Computed values

According to HSE06@PBE, the (010) surface of GeSnO4 (space group Cmmm) (6.6 Å film) has a calculated band gap of 2.8 eV.
At the HSE06@PBE level, alpha-quartz silica shows a calculated band gap of 7.7 eV. Experiment gives it a band gap of 9.0 eV (quartz, approximate).